Computed values

fluorinated m-HfO2(-111) at a coverage of 18.3 F atoms nm⁻², surface Hf atom (bonded to 5 F and 2 O, and to O of the adsorbate; 1.0 Å below the adsorbate-free surface's top heavy atom) beside intact adsorbed SiMe3(OMe), coverage 0.76 per nm² by HSE06 ΔSCF on r2SCAN+rVV10 geometries (remark: its lab check passed, but had no case like this; the surface is metastable, as it has a lower form; a bond of the surface opens; less sure, as electrons probably drifted into a level that the hole pulls down; less sure for a transition metal in a compound) -> Hf 4f7/2 BE shift from the substrate signal 2.11 eV